Computed values

At the r²SCAN+rVV10 level, a short-circuited capacitor of tetragonal P4mm KNbO3(001) with TiC(001) electrodes (17 cation planes thick, ending in KO, rock-salt TiC strained to fit the film, abrupt single-domain model, planes counted from the interface that the polarization points away from) (remark: not checked against measurements; the electrode is strained by up to 8.1%) shows an out-of-plane polar cation–anion displacement δz in cation plane 7 of 0.04 Å, an out-of-plane polar cation–anion displacement δz in cation plane 8 of 0.08 Å, an out-of-plane polar cation–anion displacement δz in cation plane 9 of 0.04 Å, an out-of-plane polar cation–anion displacement δz in cation plane 10 of 0.07 Å, an out-of-plane polar cation–anion displacement δz in cation plane 11 of 0.04 Å and an out-of-plane polar cation–anion displacement δz in cation plane 12 of 0.06 Å.
According to LAK on r²SCAN geometries, As-doped 3C-SiC (F-43m) with 3.12% of the C sites substituted (1.5×10²¹ cm⁻³) (periodic array of neutral dopants, at the undoped r2SCAN lattice, no spin-orbit coupling) (remark: not checked against measurements) has an electron–dopant scattering potential (rms matrix element × cell volume) for states 1.44 Å⁻¹ apart and 0.00 eV from the band edge of 110 eV Å³.
According to RPBE//r²SCAN+rVV10, the ligand transfer F* + NbCl5 → Cl* + NbFCl4, which hands Cl to a top Ga atom (originally bonded to 3 F and 2 O) on fluorinated β-Ga2O3(010), with 11.6 F per nm² (1.37 nm² cell) (remark: r2SCAN+rVV10 missed its lab check on barriers; a higher saddle may lie on the way; a lower path may exist; the surface is metastable, as it has a lower form) has an activation energy Ea, referenced to the adsorbed state of 0.57 eV, an apparent activation barrier relative to the separated reactants of 0.36 eV and a reverse activation barrier relative to the adsorbed products of -0.01 eV.
At the optB88-vdW//rev-vdW-DF2 level, cyclo[C(CH3)(SiI3)CHCHCHCH] adsorbed on Si-terminated PtSi(011) (axes b < a < c) (remark: the same calculation in rev-vdW-DF2 missed its lab check) shows an E_ads (negative if bound) of -1.90 eV and a formation energy (gas-phase reference states: CH4, SiH4, HI, H2) of 2.39 eV.
At the HISS level, a defect pair of interstitial hydrogen and interstitial hydrogen in m-hafnia (net spin 1 μB at charge +1 and 0 μB at charge 0, in a metastable form at charge +1) (remark: one charge is never the lowest (negative U); one vibration describes it poorly; such barriers missed their lab check, and real ones can be far lower) shows a height of the crossing point above the initial-state minimum in the configuration coordinate diagram, electron capture at q = +1 of 0.03 eV.
At the rev-vdW-DF2 level, the reaction 2 Ru(C6H6)(chd)(g) + 3 SiH4(g) → Ru2Si3(s) + 4 C6H6(g) + 8 H2(g) (chd: 1,3-cyclohexadiene) (remark: this method missed its lab check, putting depositions too far uphill) shows a ΔE_rxn (electronic) of -5.68 eV, a Gibbs reaction energy at 200 °C, all gases at 1 bar each of -10.27 eV, a Gibbs reaction energy at 300 °C, all gases at 1 bar each of -11.09 eV and a Gibbs reaction energy at 400 °C, all gases at 1 bar each of -11.93 eV.
At the RPBE at r²SCAN's lattice level, a defect pair of a missing nitrogen atom and a magnesium-on-silicon substitution in beta-silicon nitride (charge +1, Cs symmetry, local vibrational mode: the highest of 2, mostly of atoms other than the defect's Mg) shows a harmonic frequency of 1190 cm⁻¹.
At the RPBE//rev-vdW-DF2 level, Si-terminated C49-TiSi2(021) (lattice parameters a < c < b) covered with atomic fluorine (1.36 nm² cell) (remark: not checked against measurements; the surface itself rearranges; may be far too high, as forms that rebuild the surface were set aside) shows a mean reaction energy per adsorbate for forming the adlayer from F2(g), at 13.3 nm⁻² of -3.64 eV and a mean reaction energy per adsorbate for forming the adlayer from F2(g), at 18.4 nm⁻² of -3.56 eV.
At the PBE0-D3(BJ)//ωB97X-D3(BJ) level, Mo(CO)(PF3)(g) dissociating to Mo(CO)(g) and PF3(g) (remark: not checked against measurements; a ground state's spin is unsure) shows a 0 K bond dissociation energy of 1.56 eV.
At the r²SCAN+rVV10 level, polar orthorhombic ZrO2 whose cation sites are 12.5% Y and 6.25% Ge, with 3.12% of the O sites vacant to compensate (stress-free, one quasi-random Zr26Y4Ge2O62 cell) (remark: not checked against measurements; the polar phase is strongly distorted) shows a BH of 188 GPa and a modulus of rigidity (Hill average) of 82 GPa.
According to ωB97M-V//ωB97X-D3(BJ), gaseous PF5 (name: phosphorus pentafluoride) has a F-centred 2p character of the orbital holding the additional electron in the structurally relaxed anion of 35 %, a P-centred 3s character of the orbital holding the additional electron in the structurally relaxed anion of 28 %, a P-centred 3p character of the orbital holding the additional electron in the structurally relaxed anion of 27 %, a fraction of the excess-electron orbital not spanned by the occupied free-atom shells at the anion equilibrium geometry of 8 % and a root-mean-square (RMS) radius of the orbital occupied by the extra electron in the geometry-optimized anion of 1.6 Å.
According to PBE0-D3(BJ), the gas-phase reaction SePhCl → SeCl + Ph (remark: not checked against measurements) has a DH_298 (bond dissociation enthalpy) of 300.4 kJ/mol and a ΔrS(298 K, 1 bar) of 159 J/(mol K).
According to r²SCAN+rVV10, HfI4 adsorbed on a full inhibitor layer of acetic acid (bound by AcOH → C2H3O2* + ½ H2; 7.4 per nm²), less one molecule per cell, on bare W(110) (1.48 nm² cell) has a shortest distance from the molecule's I to an inhibitor's H of 3.29 Å, a precursor Hf height relative to the top of the undisturbed layer (highest heavy atom) of 4.2 Å and a total Bader charge of the adsorbed molecule of -0.19 e.
At the r²SCAN-D4//PBE0-D3(BJ) level, gaseous ZrI4 (10 Pa in 100 Pa of N2) (remark: not checked against measurements) shows a log10 of the equilibrium fraction of formula units present as monomers at 100 °C of 0.0, a log10 of the equilibrium fraction of formula units present as monomers at 200 °C of 0.0, a log10 of the equilibrium fraction of formula units present as monomers at 300 °C of 0.0 and a log10 of the equilibrium fraction of formula units present as monomers at 400 °C of 0.0.
According to HSE06 on r²SCAN geometries, an In atom (neighbours O at 2.06, 2.10, 2.10, 2.11 and 2.45 Å; nearest metal Ga at 3.01 Å; 2.39 Å from the defect) at an O vacancy (charge +2; the missing O was bonded to 3 In and 1 Ga; nearest metals In at 2.2 Å, In at 2.3 Å, In at 2.4 Å, Ga at 2.4 Å and In at 3.1 Å) in amorphous In-Ga-Zn oxide (In:Ga:Zn = 4:1:1) (remark: such values missed their lab check, which had only other elements; a learned potential made the glass) has a ¹¹⁵In C_Q of 237 MHz and an electric-field-gradient (EFG) asymmetry η of 0.48.
At the r²SCAN on r²SCAN+rVV10 geometries level, reacted C2H4 (inserted into a surface Si-Si bond) on (OH + H)/Si(100)-(2×1) (one pair per dimer, all OH on one side of the row) (coverage 0.85 per nm²) (remark: other products may be lower) shows a change in the vacuum energy level from the adsorbate-free to the adsorbate-covered surface of -0.18 eV.
According to r²SCAN+rVV10, the reaction Si-H + CH3OH → Si-OCH3 + H2 of one molecule with one Si-H bond in a-SiN:H with 20 at.% H (Si44N62H26 model) (at one 1.48 Å bond picked for a low transition state, with the attacked Si bonded to 1 H and 3 N, and the leaving H to 1 Si) (remark: the glass is a bond-switching model) has a ZPVE contribution to the reactant-complex energy (w.r.t. the infinitely separated molecule and glass) of 0.03 eV, a ZPE correction to the TS energy (relative to the gas-phase molecule and the empty glass) of -0.08 eV and a ZPVE correction to the reaction energy (free molecule and guest-free glass as reactants, by-product released to the gas phase) of -0.20 eV.
At the r²SCAN+rVV10 level, the tetragonal polymorph of ZrO2 (P42/nmc) with 6.25% of its cation sites taken by Si and 6.25% by Ti (stress-free, one quasi-random Zr28Si2Ti2O64 cell) (remark: not checked against measurements; the tetragonal cell is distorted, and is tetragonal only on average; the cell is held, and may deform if free) shows a mean optical dielectric constant of 5.07.
At the transition-state theory on HSE06-D3(BJ)//r²SCAN+rVV10 level, the reaction [C6H5N]H* + Ti(NMe2)4 → [C6H5N]Ti(NMe2)3* + HNMe2 (Ti(NMe2)4 = tetrakis(dimethylamido)titanium) at a full inhibitor layer of aniline (bound by aniline + OH* → C6H6N* + H2O; 2.7 per nm²) on a-TiO2 with a surface OH coverage of 4.1 per nm² (1.46 nm² cell, gas at 10 Pa) (remark: not checked against measurements; one patch of a glass that a learned potential made; with estimated vibrations) shows a log10 of the rate constant from the adsorbed state in s⁻¹ at 250 °C of -4.3.
According to r²SCAN on r²SCAN+rVV10 geometries, a surface Si atom (bonded to 3 O, and to 2 O of the adsorbate; 1.4 Å below the adsorbate-free surface's top heavy atom) beside reacted acetylacetone (enol) (split into C5H7O2 (on Si) and H (on O)) on amorphous SiO2 after drying, with 1.4 free OH/nm² and exposed, strained Si centers (coverage 0.69 per nm²) (remark: one small patch, and a learned potential made the glass; the surface is metastable, as it has a lower form; other products may be lower) has a ground-state partial charge on Si from Bader analysis of 3.24 e and a Bader charge on Si in the core-hole state, including the charge of the hole of 3.41 e.
At the DFT (r2SCAN) level, aluminum segregated at the Ru(0001)∥Ta-terminated WC-type TaN(0001) coincidence interface (one solute atom per 1.01 nm², matched at 16:13 surface cells, rotated by 13.9°, TaN strained by 2.2% and 2.2%) (remark: this method missed its lab check; an idealized interface, with no sites tried inside the TaN; the host has moments that may be an artifact; the conductor would break within itself first) shows a change in Griffith work of interfacial separation per solute atom (Rice-Wang, negative if embrittling), solute on the TaN fracture surface of 0.40 eV and a change in interfacial work of separation ΔW_sep per area, solute on the TaN side after fracture of 0.06 J/m².
According to PBEsol on r²SCAN geometries, an O vacancy (3.9 Å into the orthorhombic Hf0.5Zr0.5O2 from the electrode's outer plane that the polarization points away from; nearest its centre are O at 2.0 Å, O at 2.1 Å and O at 2.1 Å) in a stack of W(001)/orthorhombic Hf0.5Zr0.5O2/W(001) stack with 6.0 extra O atoms per nm² (remark: atoms' shifts narrowly missed their lab check; one small model of the interface; the stack has a lower, rebuilt form; includes a wider rearrangement of the stack) has a defect-induced initial-state Zr 3d core-level shift for one atom 3.2 Å from the defect center of -0.22 eV, a defect-induced initial-state Hf 4f core-level shift for one atom 3.5 Å from the defect center of 0.25 eV, a defect-induced initial-state O 1s core-level shift for one atom 3.5 Å from the defect center of -0.02 eV and a defect-induced initial-state O 1s core-level shift for one atom 3.8 Å from the defect center of 0.08 eV.
At the harmonic transition-state theory on rev-vdW-DF2 level, the reaction Al(CH3)3Cl* → Al(CH3)2Cl* + CH3* on Al/Rh-terminated RhAl(110) (remark: this method missed its lab check on barriers; a pose with a barely broken bond is lower) shows a log10 of the forward rate constant in s⁻¹ at 200 °C of 11.0, a log10 of the forward rate constant in s⁻¹ at 300 °C of 11.3 and a log10 of the forward rate constant in s⁻¹ at 400 °C of 11.5.
At the r²SCAN+rVV10 level, tetragonal (P42/nmc) HfO2 with Y on 6.25% of the cation sites and Nb on 6.25% of the cation sites (clamped to the polar phase's (001) plane at 0% biaxial strain, in its own lowest orientation, one quasi-random Hf28Y2Nb2O64 cell) (remark: the tetragonal cell is distorted, and is tetragonal only on average) shows an effective coordination number of O of 3.1 and an average length of bonds to O of 2.120 Å.